Crystal & Symmetry & System & Method & Remark & Result \\
\hline
β-Ga2O3 & C2/m & Li on Ga's site next to N on O's site, in its lowest form at each charge & DD-r²SCAN & its two charges lie on unlike sites or axes; not checked against measurements & (2+/+) double donor level above the valence band 2.48 eV; ∂(ε(+2/+1) − E$_{VBM}$)/∂P 9 meV/GPa; pressure coefficient of the (+2/+1) transition level relative to the conduction band, as depth below the CBM 35 meV/GPa \\
HfSiO4 & I41/amd & B on Si's site next to a vacancy of O, in its lowest form at each charge & r2SCAN meta-GGA & not checked against measurements & (+/0) donor level above the valence band 3.96 eV; ∂(ε(+1/0) − E$_{VBM}$)/∂P -1 meV/GPa; pressure coefficient of the (+1/0) transition level relative to the conduction band, as depth below the CBM 26 meV/GPa \\
ferroelectric orthorhombic HfO$_2$ & - & As at the O position, on the 4a site with 3 Hf + 1 O neighbours at a mean 2.21 Å & HSE06 hybrid DFT & the host's gap may be too narrow; not checked against measurements & (3+/+) transition level above the valence band 2.56 eV; (3+/+) transition level below the conduction band 3.51 eV \\
cristobalite-like GeSe$_2$ & I$\bar{4}$2d & W at the Ge position & G0W0 from r²SCAN + r²SCAN+rVV10 relaxation energies & spin-orbit coupling matters here, and is left out; less sure for a partly filled d or f shell; a charge may not be stable; not converged with the cell's size; not checked against measurements & (2+/+) double donor level above the valence band 0.31 eV \\